Simulation summary

r²SCAN + SOC gives Cs2TiF6 in P-3m1 a spin splitting of the valence band of 0.00 meV, a spin-splitting parameter α of the valence band of 0.00 eV Å, a conduction band spin-splitting energy of 0.00 meV and a spin-splitting coefficient α for conduction electrons of 0.00 eV Å.